Simulation summary

Formula; Symmetry; Case; Theory; Remark; Result
InGaS2Se; Cm; As substituting for S (next to 1 Ga and 2 In), 1 in 12; PBEsol+D3(BJ); doubtful: it includes the strain energy of another functional's geometry; substitutional energy 1.64 eV
Cs3ClBr2; P-3m1; neutral Br-on-Cl antisite (Br_Cl), 24-atom cell, from the pure elements; r²SCAN+D3(BJ); -; ΔE_f 0.27 eV
Hf3Co2Zn3; P-62m; (10-10) slab, 17.4 Å film; r²SCAN; -; theoretical band gap E_g 0.00 eV
Sc3PtGa5; P-62m; (10-10) surface, 11.4 Å film; PBEsol; -; near-Fermi-level density of states (DOS, window half-width ≈ 0.2 eV) 0.583 states/eV per atom